DFT-r2SCAN run on ordered Hf0.5Zr0.5O2 in Cmmm, Be-for-Hf substitution (remark: this charge state isn't settled) finished: local magnetic moment on the Be atom in charge state +1, within its PAW sphere = 0.00 Bohr magnetons